a-InGaZnO4 (cooling rate 270 K/ps), In atom (neighbours O at 2.04, 2.12, 2.22, 2.28 and 2.48 Å; nearest metal Ga at 2.99 Å; 2.04 Å from the defect) with the most spin in its sphere at an O vacancy (charge +1; the missing O was bonded to 2 In and 2 Zn; nearest metals Zn at 1.8 Å, In at 2.0 Å, Zn at 2.1 Å, In at 2.4 Å and Ga at 3.4 Å) by LAK on r²SCAN geometries (remark: a learned potential made the glass; it may ionize in a larger cell; this form is never the stable one in HSE06) -> site-projected s spin magnetisation (PAW sphere) 0.079 electrons, p contribution to the atom's net spin in its projector augmented-wave (PAW) sphere 0.050 electrons, local d spin magnetization in the PAW sphere 0.004 electrons